Computed values

crystal & system & functional & remark & isotropic ²⁷Al hyperfine coupling a [MHz] & axial ²⁷Al hyperfine coupling b (A∥ = a + 2b) [MHz] \\
\hline
AlN & Zr-Ca pair ($\mathrm{Zr_{Al}}$–$\mathrm{Ca_{Al}}$), charge +1, spin 1/2, about C1 symmetry, nucleus: Al with 4 N at 1.85 to 1.90 Å, 1.9 Å from the atom with the most spin, the higher in isotropic coupling's size of 2 such & r2SCAN on HSE06 geometries & the isotropic part lacks core polarization & -26.5 & 0.54 \\